We ran r2SCAN on tetragonal Dy5Au2Sb in I4/mcm and found that its first-neighbor distance r(Dy–Au) is 2.99 Å and its first-neighbor distance r(Dy–Sb) is 3.24 Å.